Calculated properties

hafnium(IV) silicate (Cmmm, No. 65), under +4.5% shear between [010] and [100] / WC / hole mass (harmonic mean over directions): 1.852 m_e / energy relative to the unstrained cell: 4.596 meV/atom / shear stress: 3.137 GPa
HgF2 (Fm-3m) / PBE (remark: doubtful) / static dielectric constant: 13
Ce2SnSiO8 (I-4m2), -2% biaxial strain in the (110) plane / PBE (remark: without LO-TO splitting) / highest zone-center phonon: 847 cm⁻¹
Ba2TiSnO6 (Amm2, No. 38), uniaxial [001] strain of +2% / PBE / calculated smallest direct gap: 2.410 eV